Computed values

Calculations on a pair made of H at an interstitial site and Mg on the In site in zinc-blende indium(III) phosphide in F-43m (q = 0) with DFT (r2SCAN) (remark: such values missed their lab check, which had only other elements; one k-point can split like atoms by about 0.3 eV) yield a P 2p E_B(defective) − E_B(pristine) in the initial-state picture for an atom 2.4 Å from the defect centre of 0.54 eV, a P 2p binding-energy shift from the defect-free crystal in the initial-state approximation (average of 3 atoms 2.8 Å from the defect center) of -0.39 eV, an In 3d binding-energy shift from the defect-free crystal in the initial-state approximation (average of 3 atoms 3.9 Å from the defect center) of 0.09 eV, an In 3d binding-energy shift from the defect-free crystal in the initial-state approximation (average of 4 atoms 4.2 Å from the defect center) of -0.03 eV and an In 3d binding-energy shift from the defect-free crystal in the initial-state approximation (average of 3 atoms 4.6 Å from the defect center) of -0.05 eV.